Computed values

## CuNi3 (Pm-3m)
MACE-MPA-0 (machine-learned potential) results
G_Hill: 81.42 GPa
Young's modulus (Voigt–Reuss–Hill average): 212.4 GPa
alloy formation energy referenced to the Fm-3m phases of copper and nickel: 43.57 meV atom⁻¹
Hill-averaged Poisson ratio: 0.304
polycrystalline longitudinal sound velocity: 5.705 km/s
speed of sound (shear waves, polycrystal): 3.026 km/s

## In3Ga2As5 (Imm2)
GGA-PBEsol results
remark: doubtful
G_Hill: 31.49 GPa
Young's modulus (Voigt–Reuss–Hill average): 80.43 GPa
Hill-averaged Poisson ratio: 0.277
theoretical Vickers hardness (H_v, empirical model): 4.755 GPa
polycrystalline longitudinal sound velocity: 4.305 km/s
speed of sound (shear waves, polycrystal): 2.390 km/s

## Ga5PAs2Sb2 (Imm2)
PET-MAD-S 1.6 (machine-learned potential) results
G_Hill: 37.89 GPa
Young's modulus (Voigt–Reuss–Hill average): 93.65 GPa
Hill-averaged Poisson ratio: 0.236
theoretical Vickers hardness (H_v, empirical model): 5.721 GPa
polycrystalline longitudinal sound velocity: 4.577 km/s
speed of sound (shear waves, polycrystal): 2.691 km/s

## Cs2LiGaH4F2 (C2/m)
GGA-PBEsol results
G_Hill: 13.05 GPa
Young's modulus (Voigt–Reuss–Hill average): 32.82 GPa
frequency of the highest optical mode at Γ in the computed cell: 1492 cm-1
mixing energy relative to Cs2LiGaF6 and Cs2LiGaH6 in the P-3m1 structure: -7.442 meV atom⁻¹
Hill-averaged Poisson ratio: 0.258
polycrystalline longitudinal sound velocity: 3.149 km/s